Computed values

Formula	Method	Activation energy from the adsorbed reactant [eV]
CHCHCHCHC(ads) → CHCCHCHC(ads) + H(ads) on the W(110) surface	RPBE//rev-vdW-DF2	0.38